We ran r²SCAN on In4AgRh5 in P4/mmm and found that its mean Bader basin volume (Rh) is 17.6 Å³, its mean Bader basin volume (Ag) is 15.9 Å³ and its mean Bader basin volume (In) is 14.7 Å³.
We ran r2SCAN+rVV10 on BaRb2Cs3I6 in C2/m and found that its nearest neighbours (Ba–I) is 3.50 Å, its nearest neighbours (Rb–I) is 3.61 Å and its nearest neighbours (Cs–I) is 3.77 Å.
When Ir8V in I4/mmm is calculated with r²SCAN, the volume is 14.0 Å³/atom.
We ran r2SCAN+rVV10 on C14H19N2O2 in Cc and found that its nearest neighbours (H–N) is 1.02 Å, its nearest neighbours (C–H) is 1.08 Å, its nearest neighbours (C–O) is 1.23 Å, its nearest neighbours (O–N) is 1.27 Å, its nearest neighbours (C–N) is 1.36 Å and its nearest neighbours (C–C) is 1.39 Å.
When C15H17N3O4 in P-1 is calculated with r2SCAN+rVV10 shifted to the HSE06 gap, the refractive index at 589 nm (at 46° from c) is 1.50, the refractive index at 589 nm (at 20° from b) is 1.85 and the refractive index at 589 nm (at 42° from a) is 2.09.
When CuCsCl3 in C2/c is calculated with r2SCAN+U+rVV10, the nearest neighbours (Cu–Cl) is 2.30 Å and the nearest neighbours (Cs–Cl) is 3.53 Å.
We ran r²SCAN on AuAgTi in P4/nmm and found that its nearest neighbours (Ti–Au) is 2.73 Å and its nearest neighbours (Ag–Ag) is 2.80 Å.
When AlFe4Sc in F-43m is calculated with r²SCAN, the unscreened plasma energy of free electrons is 3.89 eV, the lowest plasmon is 15.63 eV, the plasmonic quality −ε1/ε2 at 633 nm is 0.18, the sunlight absorbed by an opaque piece is 38 %, the daylight through a 10 nm film is 25 % and the mean interband ε2 from 800 to 2500 nm is 52.